## Li3As in Fm-3m, cubic, (110) facet, 6.5 Å slab
vdW-DF results
remark: doubtful: it includes the strain energy of another functional's geometry
E_surf: 0.80 J m-2

## TiGeSi in C2/c, monoclinic, (001) facet, 4.3 Å slab
GGA-PBEsol results
E_surf: 1.79 J m-2

## C40 NbSi2, (0001) facet, 6.6 Å slab
r²SCAN results
remark: doubtful: it includes the strain energy of another functional's geometry
E_surf: 2.38 J m-2

## TiAl2 in I41/amd, (001) surface, 6.0 Å film
r²SCAN results
remark: doubtful: it includes the strain energy of another functional's geometry
E_surf: 1.72 J m-2

## Al2CuRu in P4/mmm, tetragonal, (110) facet, 8.5 Å slab
LDA results
E_surf: 1.91 J m-2

## NbTaN2 in P-6m2, hexagonal, (11-20) facet, 6.0 Å slab
PET-OMAD-S (machine-learned potential) results
E_surf: 2.53 J m-2

## zinc-blende AlAs in F-43m, cubic, (110) facet, 8.1 Å slab
PET-MAD-S 1.6 (machine-learned potential) results
E_surf: 0.83 J m-2

## Bi4S3Te3 in Cm, monoclinic, (010) facet, 6.3 Å slab
GGA-PBEsol results
remark: doubtful: the cell's symmetry or starting geometry may have kept it from a lower structure
E_surf: 0.46 J m-2

## NbTiO4 in I-4m2, tetragonal, (100) facet, 7.9 Å slab
WC results
remark: doubtful: it includes the strain energy of another functional's geometry
E_surf: 0.73 J m-2

## PdNiGeSi in Pmm2, (110) surface, 7.1 Å film
GGA-PBE results
E_surf: 0.69 J m-2

## Mo2W5 in Fmmm, orthorhombic, (100) facet, 6.4 Å slab
r²SCAN results
remark: doubtful: it includes the strain energy of another functional's geometry
E_surf: 3.97 J m-2

## Ga4PAsSb2 in Cm, (010) surface, 4.1 Å film
rSCAN results
remark: doubtful: it includes the strain energy of another functional's geometry
E_surf: 0.48 J m-2

## PtAuSn8 in C222, (100) surface, 6.4 Å film
GGA-PBEsol results
remark: doubtful: the cells may differ in a second way, such as a distortion that only some of them made, so their differences needn't come from the stated change
E_surf: 0.56 J m-2

## Ni3Co2Fe5 in P2/m, monoclinic, (110) facet, 4.3 Å slab
EAM (force field) results
E_surf: 1.67 J m-2

## Cu in Fm-3m, cubic, (110) facet, 6.3 Å slab
CHGNet 0.3.0 (machine-learned potential) results
E_surf: 1.14 J m-2
experiment: Cu (Fm-3m): mean surface energy 1.725 J/m² (crystal-vapour)

## TiHfSe4 in I4_1/amd, tetragonal, (110) facet, 6.2 Å slab
LDA results
remark: doubtful: it includes the strain energy of another functional's geometry
E_surf: 0.34 J m-2